the three-step Rh(EtCp)(chd)/NH3/H2 thermal ALD process for Rh on Rh(111) (doses: 10 Pa for 2 s then 100 Pa for 10 s then 100 Pa for 10 s, with 5 s purges, chd: 1,3-cyclohexadiene) was studied in a mean-field microkinetic model on r2SCAN+rVV10//rev-vdW-DF2 (worse than guessing on published processes) (remark: this model missed its lab check; the model has no sink for the precursor's carbon, so any that stays limits growth; the slab's lower magnetic state isn't used; no growth of Rh; that may be false, as this functional puts deposition too far uphill), where its net areal density of Rh atoms added per cycle at 100 °C equals 0.00 atoms/nm² and its net areal density of Rh atoms added per cycle at 200 °C equals 0.064 atoms/nm².